First-principles data

We ran r²SCAN+rVV10 on Lu2O3–Ta2O5 glass (50 mol% Lu2O3, 50 mol% Ta2O5) (remark: a learned potential made the glass) and found that its harmonic specific heat at 100 K is 0.124 J g⁻¹ K⁻¹, its harmonic specific heat at 150 K is 0.177 J g⁻¹ K⁻¹, its harmonic specific heat at 200 K is 0.218 J g⁻¹ K⁻¹, its harmonic specific heat at 250 K is 0.249 J g⁻¹ K⁻¹, its harmonic specific heat at 300 K is 0.272 J g⁻¹ K⁻¹ and its harmonic specific heat at 400 K is 0.301 J g⁻¹ K⁻¹.
We ran r²SCAN+rVV10 on amorphous In67Zn33 oxide (remark: a learned potential made the glass) and found that its harmonic specific heat at 100 K is 0.182 J g⁻¹ K⁻¹, its harmonic specific heat at 150 K is 0.261 J g⁻¹ K⁻¹, its harmonic specific heat at 200 K is 0.319 J g⁻¹ K⁻¹, its harmonic specific heat at 250 K is 0.361 J g⁻¹ K⁻¹, its harmonic specific heat at 300 K is 0.390 J g⁻¹ K⁻¹ and its harmonic specific heat at 400 K is 0.426 J g⁻¹ K⁻¹.
We ran r²SCAN+rVV10 on amorphous Al80Zr20 oxide (remark: a learned potential made the glass) and found that its harmonic specific heat at 100 K is 0.199 J g⁻¹ K⁻¹, its harmonic specific heat at 150 K is 0.347 J g⁻¹ K⁻¹, its harmonic specific heat at 200 K is 0.476 J g⁻¹ K⁻¹, its harmonic specific heat at 250 K is 0.581 J g⁻¹ K⁻¹, its harmonic specific heat at 300 K is 0.662 J g⁻¹ K⁻¹ and its harmonic specific heat at 400 K is 0.772 J g⁻¹ K⁻¹.
When As10Se76S14 glass (at.%) is calculated with r²SCAN+rVV10 (remark: a learned potential made the glass), the harmonic specific heat at 100 K is 0.240 J g⁻¹ K⁻¹, the harmonic specific heat at 150 K is 0.284 J g⁻¹ K⁻¹, the harmonic specific heat at 200 K is 0.307 J g⁻¹ K⁻¹, the harmonic specific heat at 250 K is 0.319 J g⁻¹ K⁻¹, the harmonic specific heat at 300 K is 0.327 J g⁻¹ K⁻¹ and the harmonic specific heat at 400 K is 0.335 J g⁻¹ K⁻¹.
We ran r²SCAN+rVV10 on ZrO2–HfO2–La2O3 glass (42.1 mol% ZrO2, 40.9 mol% HfO2, 17 mol% La2O3) (remark: a learned potential made the glass) and found that its harmonic specific heat at 500 K is 0.391 J g⁻¹ K⁻¹ and its harmonic specific heat at 600 K is 0.402 J g⁻¹ K⁻¹.
When ZrO2-SiO2-TeO2 glass (molar ratio 32:17:51) is calculated with r²SCAN+rVV10 (remark: a learned potential made the glass), the harmonic specific heat at 100 K is 0.189 J g⁻¹ K⁻¹, the harmonic specific heat at 150 K is 0.274 J g⁻¹ K⁻¹, the harmonic specific heat at 200 K is 0.338 J g⁻¹ K⁻¹, the harmonic specific heat at 250 K is 0.387 J g⁻¹ K⁻¹, the harmonic specific heat at 300 K is 0.424 J g⁻¹ K⁻¹ and the harmonic specific heat at 400 K is 0.473 J g⁻¹ K⁻¹.
When amorphous Hf54Si24Al11Mg11 oxide is calculated with r²SCAN+rVV10 (remark: a learned potential made the glass), the harmonic specific heat at 500 K is 0.440 J g⁻¹ K⁻¹ and the harmonic specific heat at 600 K is 0.459 J g⁻¹ K⁻¹.
We ran r2SCAN meta-GGA on Ni72N28 glass (at.%) (remark: a learned potential made the glass) and found that its harmonic specific heat at 100 K is 0.243 J g⁻¹ K⁻¹, its harmonic specific heat at 150 K is 0.327 J g⁻¹ K⁻¹, its harmonic specific heat at 200 K is 0.383 J g⁻¹ K⁻¹, its harmonic specific heat at 250 K is 0.422 J g⁻¹ K⁻¹, its harmonic specific heat at 300 K is 0.449 J g⁻¹ K⁻¹ and its harmonic specific heat at 400 K is 0.483 J g⁻¹ K⁻¹.
When amorphous Al58Si25Ti11La6 oxide is calculated with r²SCAN+rVV10 (remark: a learned potential made the glass), the harmonic specific heat at 100 K is 0.225 J g⁻¹ K⁻¹, the harmonic specific heat at 150 K is 0.373 J g⁻¹ K⁻¹, the harmonic specific heat at 200 K is 0.500 J g⁻¹ K⁻¹, the harmonic specific heat at 250 K is 0.604 J g⁻¹ K⁻¹, the harmonic specific heat at 300 K is 0.687 J g⁻¹ K⁻¹ and the harmonic specific heat at 400 K is 0.805 J g⁻¹ K⁻¹.
When HfO2–TiO2–Ta2O5 glass (64.5 mol% HfO2, 26.2 mol% TiO2, 9.3 mol% Ta2O5) is calculated with r²SCAN+rVV10 (remark: a learned potential made the glass), the harmonic specific heat at 500 K is 0.377 J g⁻¹ K⁻¹ and the harmonic specific heat at 600 K is 0.390 J g⁻¹ K⁻¹.
We ran r²SCAN+rVV10 on SiO2–Y2O3–SrO glass (77.3 mol% SiO2, 13.6 mol% Y2O3, 9.1 mol% SrO) (remark: a learned potential made the glass) and found that its harmonic specific heat at 500 K is 0.751 J g⁻¹ K⁻¹ and its harmonic specific heat at 600 K is 0.792 J g⁻¹ K⁻¹.
When In10Se19S71 glass (at.%) is calculated with r²SCAN+rVV10 (remark: a learned potential made the glass), the harmonic specific heat at 500 K is 0.486 J g⁻¹ K⁻¹ and the harmonic specific heat at 600 K is 0.492 J g⁻¹ K⁻¹.